hybrid DFT (HSE06) gives CeMnPuO6 (space group P42nm) a sizes of the largest moments within atomic spheres (Mn) of 3.38 μB, a sizes of the largest moments within atomic spheres (Pu) of 2.88 μB and a sizes of the largest moments within atomic spheres (O) of 0.12 μB. hybrid DFT (HSE06) predicts that Zn2FeV3O8 (space group R-3m) has a sizes of the largest moments within atomic spheres (Fe) of 4.03 μB and a sizes of the largest moments within atomic spheres (V) of 1.54 μB. hybrid DFT (HSE06) predicts that Rb3NiO2 (space group P41212) has a sizes of the largest moments within atomic spheres (Ni) of 0.91 μB. hybrid DFT (HSE06) gives Co2(CO3)Cl2 (space group P21/m) a sizes of the largest moments within atomic spheres (Co) of 2.60 μB. hybrid DFT (HSE06) predicts that Na2Ce(CO3)(PO4) (space group P21/m) has a sizes of the largest moments within atomic spheres (Ce) of 0.94 μB. hybrid DFT (HSE06) gives Ca2NiTaO6 (space group P21/m) a sizes of the largest moments within atomic spheres (Ni) of 1.15 μB and a sizes of the largest moments within atomic spheres (O) of 0.24 μB. hybrid DFT (HSE06) gives CuPtS4 (space group C2/c) a sizes of the largest moments within atomic spheres (Cu) of 0.31 μB. hybrid DFT (HSE06) predicts that Cs2CrI2Cl2 (space group Cmce) has a sizes of the largest moments within atomic spheres (Cr) of 3.49 μB. hybrid DFT (HSE06) predicts that Cu2PO4 (space group P-1) has a sizes of the largest moments within atomic spheres (Cu) of 0.78 μB. hybrid DFT (HSE06) gives Ba2YCu2CoO7 (space group Pmmm) a sizes of the largest moments within atomic spheres (Co) of 1.71 μB and a sizes of the largest moments within atomic spheres (Cu) of 0.67 μB. hybrid DFT (HSE06) gives Tl2MnVF6 (space group Fm-3m) a sizes of the largest moments within atomic spheres (Mn) of 4.28 μB and a sizes of the largest moments within atomic spheres (V) of 2.27 μB. hybrid DFT (HSE06) gives Mn2(SO4)3 (space group P21/c) a sizes of the largest moments within atomic spheres (Mn) of 3.36 μB.